formula	space group	case	functional	remark	result
the transition state of the gas-phase oxygen transfer RuH2(PF3)3 + N2O → RuH2(O)(PF3)3 + N2	-	triplet path, step 2 of 2	ωB97X-D3(BJ)	-	N-O bond length (bond that breaks during the reaction) 1.47 Å; MBO of the N–O bond that breaks in the reaction 0.82; separation of the ruthenium and oxygen atoms between which the reaction forms a bond 2.02 Å; Mayer bond order (MBO) of the Ru–O bond created during the reaction 0.71
wurtzite GaN with Zn on 16.7% of the cation sites and Ti on 16.7% of the cation sites	-	(0001) film at -2% biaxial strain, one quasi-random Ga32Zn8Ti8N48 cell	HSE06 on r²SCAN+rVV10 geometries	this method missed its lab check	calculated bandgap (counting any defect levels) 2.33 eV
lone Mn ad-atom on Cu(110)	-	-	transition-state theory on r²SCAN+rVV10	this method missed its lab check on barriers; only a scale, as the barrier is under 3 kT	site-to-site jump frequency per path along the easiest direction at 400 °C 1.7e+11 s⁻¹
Ni	Fm3̄m	freestanding NW (wire axis ∥ [100], D = 0.48 nm), 6 atoms/cell, 300 K, I ∥ wire axis	RPBE on rescaled PBEsol geometries	not checked against measurements	ballistic conductance for a Fermi level shift of -0.2 eV 3.32 G₀; ballistic conductance for a Fermi level shift of -0.1 eV 3.00 G₀; ballistic conductance for a Fermi level shift of +0.1 eV 3.35 G₀; ballistic conductance for a Fermi level shift of +0.2 eV 3.94 G₀